Calculated properties

formula; case; method; remark; result
reaction HCHO* → HCO* + H* on Ru(0001) precovered with 1.3 hfac per nm²; 1.59 nm² cell, hfac: hexafluoroacetylacetonate; harmonic transition-state theory on rev-vdW-DF2; this method missed its lab check on clean surfaces' barriers; "log10(k_f/s⁻¹) at 200 °C 13.0; log10(k_f/s⁻¹) at 300 °C 13.1; log10(k_f/s⁻¹) at 400 °C 13.1; log10 of the reverse reaction rate per site in s⁻¹ at unit coverages and 300 °C 8.3"
the reaction cyclo[CH2CH2CH2CH2CH2CH2]* → cyclo[CH2CH2CH2CH2CH2CH]* + H* on Rh(100); -; harmonic transition-state theory on rev-vdW-DF2; this method missed its lab check on barriers; "log10(k_f/s⁻¹) at 200 °C 8.8; log10(k_f/s⁻¹) at 300 °C 9.4; log10(k_f/s⁻¹) at 400 °C 9.9; log10 of the reverse reaction rate per site in s⁻¹ at unit coverages and 300 °C 8.1; log10 of the reactive sticking coefficient at 300 °C -0.1"
Si3H8* → SiH3SiH2SiH2* + H* on Cl-precovered, Si-terminated tetragonal MoSi2(112) (8.1 Cl/nm²); surface cell area 1.24 nm²; harmonic transition-state theory on optB88-vdW//rev-vdW-DF2; "the same calculation in rev-vdW-DF2 missed its lab check on clean surfaces' barriers; the surface itself rearranges; the layer has a lower arrangement that the search missed; the layer rearranges into a higher form than its reference, and a lower one may exist; may include a further rebuilding of the surface"; "log10(k_f/s⁻¹) at 200 °C -5.9; log10(k_f/s⁻¹) at 300 °C -2.7; log10(k_f/s⁻¹) at 400 °C -0.5"
elementary step *TiI4 → *TiI3 + *I on Si-terminated C54-TiSi2(111) in the presence of 8.8 preadsorbed CH3 per nm²; surface cell area 1.36 nm²; harmonic transition-state theory on optB88-vdW//rev-vdW-DF2; "the same calculation in rev-vdW-DF2 missed its lab check on clean surfaces' barriers; the surface itself rearranges; the layer rearranges into a higher form than its reference, and a lower one may exist; may include a further rebuilding of the surface; may be too fast, as any rise to the separated fragments isn't counted"; "log10(k_f/s⁻¹) at 200 °C -4.7; log10(k_f/s⁻¹) at 300 °C -1.8; log10(k_f/s⁻¹) at 400 °C 0.3; log10 of the reactive uptake coefficient at 300 °C, excluding site blocking by the layer -12.3"